Calculations on ordered Ba0.5Sr0.5Al2Ge2 (space group Cmmm) with DFT-r2SCAN (remark: doubtful: it relaxed to a cell whose proportions differ from the given one's by over 8%) yield a density of electronic states g(E) within roughly 0.2 eV on either side of the Fermi level of 0.154 states/eV per atom.
With DFT-PBEsol, we obtain for Cd5SSe3Te (space group R3m) a density of electronic states g(E) within roughly 0.2 eV on either side of the Fermi level of 0.178 states/eV per atom.